First-principles data

At the DFT-r2SCAN level, B6Fe3Ni20 [#225] shows a net magnetic moment of 0.5 μB/atom.